Calculated properties

At the transition-state theory on optB88-vdW//r2SCAN+rVV10 (no better than guessing on published processes) level, the initial uptake of triethylaluminium after the inhibitor aniline (100 Pa; a layer with a one-molecule gap in each cell wherever it stays) on clean W(110) compared with amorphous SiO$_{2}$ with an OH density of 4.1 nm⁻² (precursor gas at 10 Pa) (remark: r2SCAN+rVV10 missed its lab check on sticking probabilities; first steps on ideal surfaces, not a film's selectivity; one patch of a glass that a learned potential made; the slab has a lower form; this approach missed its lab check on selectivity; uptake on W(110) may be too high) shows a log10 of the uptake rate on W(110) over that on SiO2 (150 °C) of 0.0, a log10 of the uptake rate on W(110) over that on SiO2 (250 °C) of 0.0 and a log10 of the uptake rate on W(110) over that on SiO2 (350 °C) of 0.0.